Calculated properties

KRhF₆ in R-3, No. 148, at 15 GPa / PBEsol+DMFT / largest persistent d-electron local moment in the paramagnet: 1.646 μB / max. d-shell μ_inst: 2.012 μB